Simulation summary

Q: What does r2SCAN+rVV10 give for the etch step (*Ge)GeCl3 + Cl2(g) → *GeCl + GeCl4(g) (Cl2 breaking the last Ge-Ge back bond; once the site has reacted with 2 Cl2) on Ge(100)-(2×1), with one Cl on each dimer atom (1.28 nm² cell) (remark: includes the strain of a crowded layer)?
A: The product-state length of the new Ge-Cl bond is 2.18 Å.

Q: What does r2SCAN+rVV10 give for the etch step (*Ge)2(*SiCl)GeCl + Cl2(g) → (*Ge)2GeCl2 + *SiCl2 (Cl2 breaking the Ge-Si dimer bond) on Si0.5Ge0.5(100)-(2×1), with one Cl on each dimer atom (at the Ge that starts bonded to Cl at 2.16, Ge at 2.44, Ge at 2.45 and Si at 2.47 Å, whose 2.47 Å bond breaks, 1.22 nm² cell) (remark: one random arrangement of the alloy)?
A: The final-state length of the newly formed Ge–Cl bond is 2.25 Å and the final-state length of the newly formed Si–Cl bond is 2.09 Å.